According to HSE06-D3(BJ)//r2SCAN+rVV10, the ligand transfer F* + SiFCl3 → Cl* + SiF2Cl2, which hands Cl to a top Hf atom (originally bonded to 5 F and 3 O) on fluorinated monoclinic HfO2(-111), with 18.3 F per nm² (1.31 nm² cell) (remark: r2SCAN+rVV10 missed its lab check on barriers; other bonds change too; the barrier may be largely the molecule's release from another site; the product has a lower form; the starting site has a lower form; the surface is metastable, as it has a lower form) has an overall barrier (largest rise from any state to a later one, desorption included) of 1.29 eV.

According to rev-vdW-DF2//r2SCAN+rVV10, the reaction InCl3(g) → InCl2* + Cl* (dissociative adsorption; the two halves go to neighbouring atoms of two dimers in one row) at whichever two nearby dimer atoms give the lowest path (bare Si and bare Si) on clean Si(001)-2×1 (2.36 nm² cell) (remark: r2SCAN+rVV10 missed its lab check on barriers; a barrierless path may exist; a higher saddle may lie on the way; a lower path may exist; a state with two lone dangling bonds may have a lower, spin-polarized form; other bonds change too; the saddle covers only a later part of the step; the saddle may be that of another motion) has an overall barrier (largest rise from any state to a later one) of 0.09 eV.